Within r2SCAN+SOC, a (110)-oriented surface of MgZrPdZn (space group F4̄3m, No. 216) (18.3 Å film) is found to have a γ_surf of 1.5 J m-2.